transition-state theory on r2SCAN+rVV10 (no better than guessing on published processes) run on clean Pt(111) vs. amorphous SiO₂ with 4.1 OH/nm², initial uptake of methoxo(methyl)bis(methylcyclopentadienyl)hafnium with no inhibitor, precursor at 10 Pa (remark: this method missed its lab check on sticking probabilities; first steps on ideal surfaces, not a film's selectivity; one patch of a glass that a learned potential made; the reference surface relaxed to a lower form; the slab has a lower form; this approach missed its lab check on selectivity; uptake on Pt(111) may be too high) finished: log10 of the Pt(111)/SiO₂ uptake rate ratio at 150 °C = 0.1, log10 of the Pt(111)/SiO₂ uptake rate ratio at 250 °C = 0.8, log10 of the Pt(111)/SiO₂ uptake rate ratio at 350 °C = 1.8